Calculated properties

Formula; System; Method; Remark; Magnitude of the electrostatic potential step across it [V]; Thickness between its outer atomic planes [Å]
monolayer AlGaTe3 in the α-In2Se3 structure with atomic sequence Te–Al–Te–Ga–Te from bottom to top; the polar form is the one with its fourfold metal below, lowest form kept from a search in a 2×2 cell, on the polar form's lattice, space group P3m1; r2SCAN+rVV10; "not checked against measurements; the polar form is unstable; only roughly relaxed, and may have returned to the polar or another known form"; 1.26; 6.82